- amorphous oxide with a metal composition of In:Ga:Zn = 5:1:6, O atom (bonded to 2 In and 3 Zn at 2.04 to 2.43 Å), pristine, quenched model 4: r2SCAN with semicore states (remark: such values missed their lab check; a learned potential made the glass) quadrupole coupling C_Q of ¹⁷O 1.45 MHz
- fluorine substituting for oxygen in amorphous InGaZnO4, O site originally coordinated by Ga (1.83 Å) and two Zn (1.93, 1.96 Å), E_F at the CBM, referenced to ½F2 and ½O2: DD-PBE0 (remark: a learned potential made the glass; not checked against measurements; one site in one model) formation energy (charge +1) -0.50 eV
- SiHOCH3/HfSi(210) adsorption system (Si-terminated surface, crystal axes chosen so that b < c < a): rev-vdW-DF2 net Bader charge on the adsorbate -0.45 e, work function change on adsorption (one adsorbate per 1.07 nm²) -0.40 eV, highest harmonic wavenumber of the adsorbate 3029 cm-1
- stack of orthorhombic HfO2(100) on amorphous SiO2, interface no. 2: r2SCAN (remark: one small model of the interface; the same calculation in HSE06 missed its lab check) valence band offset (VBM of orthorhombic HfO2 less that of amorphous SiO2) 0.35 eV, conduction band offset (CBM of amorphous SiO2 less that of orthorhombic HfO2) 1.13 eV